Computed values

When a Sn-on-In substitution (Sn_In) in 3R-CuInO2 (25% Sn) is calculated with DFT (r2SCAN), the calculated electronic gap between occupied and empty levels is 0.000 eV. We ran PW91 on a neutral Sn interstitial in TiSnSe4 (P3m1) (24-atom cell) and found that its calculated electronic gap between occupied and empty levels is 0.000 eV. We ran DFT (PBE) on monoclinic H2FeSO5 (C2/c, #15) and found that its calculated electronic gap between occupied and empty levels is 0.368 eV. When a N-on-C substitution (N_C) (next to 1 Si and 3 Ti) in hexagonal TiSi2C3 (P63mc, #186) (16.7% N) is calculated with hybrid DFT (HSE06), the calculated electronic gap between occupied and empty levels is 0.000 eV. We ran HSE03 on a N-on-O substitution (N_O) (site 5 of 7) in triclinic SnP2O7 (P-1, #2) (1 in 28) and found that its calculated electronic gap between occupied and empty levels is 2.844 eV, its net spin magnetisation per cell is 1 μB and its maximum site-projected spin moment is 0.530 μB. When the neutral In vacancy (V_In) (site 4 of 6) in trigonal In3P2As (P3m1, #156) (36-atom cell) is calculated with PBE+D3(BJ), the calculated electronic gap between occupied and empty levels is 0.000 eV. We ran DFT (PBEsol) on the neutral As vacancy (V_As) (next to 3 Al and 1 In) in monoclinic In2GaAl2As5 (Cm, #8) (30-atom cell) and found that its calculated electronic gap between occupied and empty levels is 0.000 eV. When a Pb-on-Ga substitution (Pb_Ga) (site 2 of 3) in trigonal Ga6AsN5 (P31m, #157) (1 in 18) is calculated with DFT (PBEsol), the calculated electronic gap between occupied and empty levels is 0.000 eV. When a neutral Zn-on-Ge antisite defect (Zn_Ge) in trigonal ZnGeN2 (P3m1, #156) (36-atom cell) is calculated with DFT (PBEsol), the calculated electronic gap between occupied and empty levels is 0.000 eV. We ran vdW-DF-cx on the neutral I vacancy (V_I) in CdCl2-type NiI2 (24-atom cell) and found that its calculated electronic gap between occupied and empty levels is 0.000 eV. We ran DFT (PBEsol) on In3GaP2As2 (Pm) and found that its calculated electronic gap between occupied and empty levels is 0.023 eV. We ran DFT (LDA) on P substituting for S in Pb2SSe (R-3m) (25% P) and found that its calculated electronic gap between occupied and empty levels is 0.000 eV. When the neutral Sn vacancy (V_Sn) in trigonal ordered Sn0.25Si0.75 (P-3m1, #164) (32-atom cell) is calculated with DFT (PBE), the calculated electronic gap between occupied and empty levels is 0.000 eV. We ran PW91 on monoclinic In4Al2P3Sb3 (Cm, #8) and found that its calculated electronic gap between occupied and empty levels is 0.051 eV. When a Si-on-In substitution (Si_In) (site 1 of 2) in rhombohedral ordered In0.4Al0.6Sb (R3m, #160) (12.5% Si) is calculated with DFT (PBE), the calculated electronic gap between occupied and empty levels is 0.000 eV. We ran r2SCAN0 on Sb substituting for Si (site 5 of 5) in GeSi5N8 (Pm) (20% Sb) and found that its calculated electronic gap between occupied and empty levels is 1.550 eV, its net spin magnetisation per cell is 0.998 μB and its maximum site-projected spin moment is 0.307 μB. When a neutral Ge-on-Se antisite defect (Ge_Se) (next to 3 Sb) in rhombohedral GeSb2Se4 (R3m, #160) (28-atom cell) is calculated with rev-vdW-DF2, the calculated electronic gap between occupied and empty levels is 0.000 eV. We ran DFT (PBE) on a neutral Ge-on-Si antisite defect (Ge_Si) in tetragonal ordered Mg2Si0.5Ge0.5 (P4/mmm, #123) (24-atom cell) and found that its calculated electronic gap between occupied and empty levels is 0.077 eV. We ran PBE+D3(BJ) on a Si-on-In substitution (Si_In) (next to 1 In and 3 Se) in trigonal In3GaTeSe3 (P3m1, #156) (16.7% Si) and found that its calculated electronic gap between occupied and empty levels is 0.000 eV. We ran PBE+D3 on orthorhombic InN (Cmc21, #36) (under -2.25% of biaxial strain in the (11-20) plane) and found that its calculated electronic gap between occupied and empty levels is 0.000 eV. We ran r2SCAN+D3(BJ) on Ga substituting for Hg (site 2 of 2) in CdHg3Se4 (P-42m) (under -0.5% of biaxial strain in the (001) plane, 1 in 12) and found that its calculated electronic gap between occupied and empty levels is 0.000 eV. When the neutral Ge vacancy (V_Ge) (site 1 of 5) in triclinic Ge5Si9 (P1, #1) (28-atom cell) is calculated with hybrid DFT (HSE06), the calculated electronic gap between occupied and empty levels is 0.000 eV. When Al substituting for Si (site 4 of 7) in GeSi7 (Cm) (3.57% Al) is calculated with GFN1-xTB (tight binding), the calculated electronic gap between occupied and empty levels is 0.000 eV. We ran rVV10 on rhombohedral InSbSTe2 (R3m, #160) and found that its calculated electronic gap between occupied and empty levels is 0.054 eV.